1. MoOBr<sub>3</sub> on Si-terminated tetragonal MoSi<sub>2</sub>(112): optB88-vdW//rev-vdW-DF2 (remark: the same calculation in rev-vdW-DF2 missed its lab check on binding energies; some starts fell apart, so it may be short-lived) free energy of adsorption with harmonic vibrational contributions at 200 °C and 10 Pa -2.09 eV, free energy of adsorption with harmonic vibrational contributions at 300 °C and 10 Pa -1.78 eV, free energy of adsorption with harmonic vibrational contributions at 400 °C and 10 Pa -1.47 eV
2. Ruddlesden-Popper Sr3Hf2O7, stress-free, space group Cmc21: PBEsol (remark: not checked against measurements) lowest Γ-point optical phonon frequency (24-atom cell, no LO-TO splitting) 71 cm⁻¹, maximum zone-center optical frequency ω<sub>max</sub> for the 24-atom cell excluding LO-TO splitting 801 cm⁻¹
3. monoclinic ZrO<sub>2</sub>, O<sub>i</sub>-O<sub>i</sub>, charge +2, C1 symmetry, local vibrational mode: the 2nd highest of 2: r²SCAN (remark: may lie within the host's longitudinal optical band) share of the mode's kinetic energy (on the defect's O with the shorter distance to its nearest O) 0.49, mode kinetic energy fraction on O at 1.45 Å from the defect's O 0.34, mode kinetic energy fraction on O at 1.49 Å from the defect's O 0.12
4. reaction Ru(cymene)(chd)* → Ru(cyclo[C(C(CH3)2)CHCHC(CH3)CHCH])(chd)* + H* on Ru(0001) precovered with 0.6 cymene per nm², 1.59 nm² cell, chd: 1,3-cyclohexadiene, cymene: p-cymene: rev-vdW-DF2 (remark: this method missed its lab check on clean surfaces' barriers; any barrier to entering the layer is left out) transition-state energy relative to the gas-phase reactant -1.24 eV
5. InGaZnO<sub>4</sub> (amorphous, low density, 5.53 g/cm³), O atom (bonded to 1 In and 2 Ga; 3.08 Å from the defect) at interstitial H (charge +1; as a hydroxyl; nearest metals In at 2.6 Å, In at 2.6 Å, In at 2.7 Å, Ga at 2.8 Å and Ga at 2.8 Å): r²SCAN (remark: such values missed their lab check; a learned potential made the glass; includes a lasting rearrangement of the glass) ¹⁷O quadrupole coupling C_Q (eQV_zz/h) 5.59 MHz, η (EFG) 0.09
6. gaseous P(CF3)3, name: tris(trifluoromethyl)phosphine: ωB97M-V//ωB97X-D3(BJ) proportion of P 3p character in the vertically ionised molecular orbital 63 %, proportion of F 2p character in the vertically ionised molecular orbital 16 %, proportion of P 3s character in the vertically ionised molecular orbital 12 %, proportion of C 2p character in the vertically ionised molecular orbital 5 %, root-mean-square (RMS) radius of the orbital from which the electron is removed in vertical ionization 1.6 Å
7. reaction Rh(Cp)* → Rh* + (Cp)* on Rh(111) precovered with 7.9 CO per nm², 1.01 nm² cell: rev-vdW-DF2 (remark: this method puts whole depositions too far uphill) ΔE<sub>r</sub> (each adsorbed species calculated separately) 0.66 eV
8. YNi4B (space group P6/mmm), averaged over orientations, single crystal with fully diffuse surfaces: r²SCAN + a Boltzmann size-effect model (remark: not checked against measurements; its bulk resistivity comes from a calculation that missed its lab check) film resistivity ρ at t = 5 nm, T = 295 K 42.9 μΩ cm, film resistivity ρ at t = 10 nm, T = 295 K 32.7 μΩ cm, film resistivity ρ at t = 20 nm, T = 295 K 27.3 μΩ cm, film resistivity ρ at t = 50 nm, T = 295 K 24.1 μΩ cm
9. gaseous SiMeI2⁺, singlet, cation of: diiodo(methyl)silicon: ωB97X-D3(BJ) net atomic charge of silicon in the Hirshfeld scheme 0.45 e, net Hirshfeld charge on the Me ligand 0.11 e, charge on each iodine atom by Hirshfeld partitioning 0.22 e
10. F_O defect in a-In-Ga-O (In/Ga = 2/1), at an O site originally bonded to Ga at 1.81 Å, In at 2.14 Å, In at 2.28 Å, Fermi level at the conduction band minimum, against ½F2 and ½O2: r²SCAN (remark: a learned potential made the glass; not checked against measurements; one site in one model) E<sub>form</sub>, charge state +1 -1.67 eV
11. a-InGaZnO (In:Ga:Zn = 5:1:6), O atom (of a hydroxyl; neighbours Zn at 2.01 Å (which has 4 O), In at 2.17 Å (5 O), Zn at 2.32 Å (5 O); H at 0.990 Å; 0.99 Å from the defect) at interstitial H (charge +1; as a hydroxyl; nearest metals Zn at 2.4 Å, Zn at 2.4 Å, In at 2.5 Å, Zn at 2.8 Å and In at 2.9 Å): LAK with a full core hole on r²SCAN geometries (remark: such values missed their lab check; a learned potential made the glass) O K-edge XAS onset shift vs. the same atom in the defect-free structure 1.98 eV, defect-induced shift of the same atom's O K-edge absorption centroid 1.61 eV
12. clean W(110) surface versus an a-SiO<sub>2</sub> surface with 4.1 OH groups per nm², initial uptake of tricarbonyl(trimethylenemethane)ruthenium after the inhibitor trimethoxy(propyl)silane (100 Pa; a layer with a one-molecule gap in each cell wherever it stays), precursor at 10 Pa: transition-state theory on rev-vdW-DF2//r²SCAN+rVV10 (no better than guessing on published processes) (remark: this method missed its lab check on sticking probabilities; first steps on ideal surfaces, not a film's selectivity; one patch of a glass that a learned potential made; the reference surface relaxed to a lower form; the slab has a lower form; this approach missed its lab check on selectivity) base-10 logarithm of the uptake rate on W(110) relative to SiO<sub>2</sub> at 150 °C 8.7
13. α-cristobalite SiO2(101) with 4.9 single silanols per nm², N atom (in Cl2H3HfN2; bonded to H, N and Hf; accepting an H bond from O) of the adsorbed product of the step O-HfCl3* + N2H4 → O-HfCl2(NHNH2)* + HCl (earlier: HfCl4 binds at O-H and loses Cl as HCl), coverage 0.61 per nm²: r²SCAN ΔSCF on r²SCAN+rVV10 geometries (remark: not checked against measurements; the product may have lower forms) N 1s XPS chemical shift referenced to the N atom bonded to N and 2 H in the free N<sub>2</sub>H<sub>4</sub> molecule -1.31 eV, initial-state N 1s CLS vs. N with 2 H and one N as nearest neighbors in N<sub>2</sub>H<sub>4</sub> vapor 0.73 eV, ΔBE_final-state(N 1s) vs. N bonded to 2 H and N in N<sub>2</sub>H<sub>4</sub>(g) -2.04 eV
14. gaseous CH3N(CH3)Si(CH3)2SiCl2CH3: ωB97X-D3(BJ) permanent dipole moment 2.54 D
15. the reaction CH3NH* → CH3N* + H* on Si-terminated tetragonal WSi2(112): RPBE//rev-vdW-DF2 (remark: not checked against measurements) ΔE<sub>r</sub> (each adsorbed species calculated separately) 0.19 eV
16. gas-phase ion-pair formation e⁻ + GeH3(OiPr) → GeH3⁻ + OiPr⁺ (rearranged) + e⁻: r²SCAN-D4//ωB97X-D3(BJ) (remark: not checked against measurements) minimum energy thermochemically required for the reaction at 0 K 7.60 eV